When an a-Tb0.6In0.4O1.5 gate dielectric on 1L WSe2 is calculated with r2SCAN (remark: a learned potential made the glass; this method failed its lab check), the dielectric film density is 7.404 g/cm3 and the optical permittivity of the dielectric is 3.970.
When TaMoN on β-Ga2O3(100) is calculated with r2SCAN with HSE06 band edges (remark: this method failed its lab check), the Schottky barrier height for electrons is 0.35 eV and the Schottky barrier height for holes is 3.84 eV.
We ran r2SCAN on PdCu on 4H-SiC(000-1) and found that its interfacial energy γ is 1.09 J/m².
We ran r2SCAN+rVV10 on a film of Pd2Si (10-10) [P-62m] on ZrO2 (111) [Fm-3m] and found that its minimum distance across the interface d_min is 1.76 Å and its interface dipole is 0.95 eV.
We ran r2SCAN on O as an interstitial at the interface of TiSi(101) on Si(001) (1.69×10¹⁴ per cm²) (remark: another sort of site lies lower; an idealized interface; this method failed its lab check) and found that its energy difference, interstitial in the Si interior minus principal interface site is 0.31 eV, its ΔE (main interface site → interfacial interstitial site) is 0.00 eV, its relative energy of an interstitial in the bulk of TiSi (main interface site as zero) is 1.12 eV and its E_rel (Si site, TiSi interior, main interface site = 0) is 0.92 eV.
When a film of Ru (10-10) [P6_3/mmc] on GdTaO4 (001) [P2/c] is calculated with r2SCAN+rVV10 (remark: this method failed a lab check: work of separation), the work of separation W_sep is 1.60 J/m².
We ran r2SCAN on the ScAs–AlP (001) interface and found that its interfacial energy γ is 1.12 J/m².
We ran r2SCAN+rVV10 with HSE06 band edges on RuP2 (010) [Pnnm] on a SnSe2 (0001) [P-3m1] substrate and found that its E_v(film) - E_v(substrate) is 0.12 eV and its E_c(film) - E_c(substrate) is -0.10 eV.
We ran r2SCAN on substitutional La on the Ni site at the NiSi0.5Ge0.5(10-1)/Si0.5Ge0.5(111) interface (1.88×10¹⁴ cm⁻²) (remark: another sort of site lies lower; a lone dopant may differ; an idealized interface; this method failed its lab check) and found that its barrier height for electrons (Φ_B,n) is 0.37 eV and its Schottky barrier height to p-type material, φ_Bp is 0.23 eV.
When Cu on Ga2AsP(001) is calculated with r2SCAN, the interfacial energy γ is 1.25 J/m².
We ran HSE06 on I-42d CuAlSe2(110) on F-43m AlP(110) and found that its E_v(film) - E_v(substrate) is 0.33 eV.
When the ZrZn2–AlGaN2 (10-10) interface is calculated with r2SCAN, the interfacial energy γ is 0.09 J/m².
We ran r2SCAN on amorphous Sc0.6Hf0.4O1.7 on GaN (remark: a learned potential made the glass) and found that its dielectric film density is 5.954 g/cm3 and its optical permittivity of the dielectric is 4.083.
When the crystalline NbTa–a-Al2O3 interface is calculated with r2SCAN (remark: a learned potential made the glass; this method failed its lab check), the effective metal work function is 3.951 eV.
When the NbO–GaN (0001) interface is calculated with r2SCAN, the interfacial energy γ is -1.18 J/m².
We ran r2SCAN on the WSi2–Si (110) interface, with S segregated at the interface and found that its interfacial energy γ is 1.43 J/m².
When a film of InGaO3 (0001) [P6_3/mmc] on MoS2 (0001) [P6_3/mmc] is calculated with r2SCAN+rVV10, the work of separation W_sep is 0.29 J/m², the minimum distance across the interface d_min is 3.07 Å and the interface dipole is 0.65 eV.
When a film of LaRh2 (100) [Fd-3m] on YB2 (11-20) [P6/mmm] is calculated with r2SCAN+rVV10, the work of separation W_sep is 3.17 J/m², the minimum distance across the interface d_min is 2.00 Å and the Φ(film) − Φ(substrate) is 0.83 eV.
When the TiSi2–ZnTe (001) interface is calculated with r2SCAN, the interfacial energy γ is 1.26 J/m².
When CuZn(110) on ZrO2-ended BaZrO3(001) (cubic perovskite structure) is calculated with r2SCAN+rVV10 (remark: this method failed a lab check: a work of adhesion's change between two substrates), the work of separation W_sep is 0.98 J/m², the effective work of adhesion min(W_sep, 2γ_metal) is 0.98 J/m² and the contact angle θ is 113 deg.
When a film of Cr5B3 (001) [I4/mcm] on WO3 (001) [P4/nmm] is calculated with r2SCAN+rVV10, the minimum distance across the interface d_min is 1.91 Å and the interface dipole is -1.30 eV.
When a film of WC (10-10) [P-6m2] on BaSrTi2O6 (110) [I4mm] [perovskite (100)] is calculated with r2SCAN+rVV10 (remark: this method failed a lab check: work of separation), the work of separation W_sep is 1.32 J/m².
When F-43m SiGe(110) on Fd-3m Ge(110) is calculated with r2SCAN+rVV10 with dielectric-dependent hybrid r2SCAN band edges (remark: not checked against measurements), the E_v(film) - E_v(substrate) is -0.42 eV and the E_c(film) - E_c(substrate) is -0.02 eV.
We ran r2SCAN+rVV10 with HSE06 band edges on HgCdTe2 (100) [P-4m2] [zincblende (110)] on a Ga2AsP (100) [P-4m2] [zincblende (110)] substrate and found that its E_v(film) - E_v(substrate) is 0.16 eV and its E_c(film) - E_c(substrate) is -1.16 eV.
We ran r2SCAN+rVV10 on a film of MgO (100) [Fm-3m] on Li3NbO4 (100) [I-43m] and found that its work of separation W_sep is 2.04 J/m², its minimum distance across the interface d_min is 2.01 Å and its interface dipole is -0.31 eV.
We ran r2SCAN+rVV10 with HSE06 band edges on the YGe3 (010) [Cmcm]/MgAl2O4 (100) [Fd-3m] interface (remark: this method failed a lab check: a barrier's change between two metals on one substrate) and found that its Schottky barrier height for electrons is 2.23 eV and its Schottky barrier height for holes is 5.04 eV.
When the Zr3Si2–Ge (110) interface is calculated with r2SCAN, the interfacial energy γ is 0.63 J/m².
We ran HSE06+SOC on Zn0.5Cd0.5S0.75Se0.25/Hg0.6875Zn0.1875Mg0.125S on GaAs(001) and found that its E_c(second layer) - E_c(first layer) is -0.903 eV, its E_v(first layer) - E_v(second layer) is -0.224 eV, its computed E_g(first layer) is 2.288 eV and its computed E_g(second layer) is 1.160 eV.
We ran r2SCAN with HSE06 band edges on the PdSn3–4H-SiC (0001) interface (remark: this method failed its lab check) and found that its Schottky barrier height for electrons is 1.58 eV and its Schottky barrier height for holes is 1.56 eV.
When an InGaAs (18.75% In)/GaAsSb (18.75% Sb) heterostructure, pseudomorphic on In0.5Ga0.5P(001) is calculated with HSE06+SOC, the E_c(second layer) - E_c(first layer) is 0.180 eV, the E_v(first layer) - E_v(second layer) is -0.226 eV, the computed E_g(first layer) is 1.030 eV and the computed E_g(second layer) is 0.984 eV.
When TiAl (101) on a HfO2 (111) (baddeleyite structure) substrate is calculated with r2SCAN+rVV10 with HSE06 band edges, the Schottky barrier height for electrons is 1.29 eV.
We ran r2SCAN+rVV10 on a film of SiO2 (101) [P4_12_12] on Ba3As2O8 (0001) [R-3m] and found that its work of separation W_sep is 1.19 J/m², its minimum distance across the interface d_min is 1.60 Å and its interface dipole is 3.78 eV.